Q: What does r2SCAN give for Au12In3Bi in #38?
A: The density of states within about 0.4 eV of the Fermi energy is 0.272 states/eV per atom.